Calculated properties

Within DFT (r2SCAN), the zirconium molybdenum sulfide ZrMoS5 (space group I4mm) is found to have a calculated bandgap of 0.0 eV.